Simulation summary

1. monoclinic ZrO2 in P21/c, Cr on Zr's site, charge -2, spin 2, about C1 symmetry, nucleus: Zr with 7 O at 2.05 to 2.32 Å, 3.52 Å from the atom with the most spin: hybrid DFT (HSE06) (remark: not checked against measurements) ⁹¹Zr quadrupole coupling constant CQ 23.5 MHz, asymmetry parameter η 0.88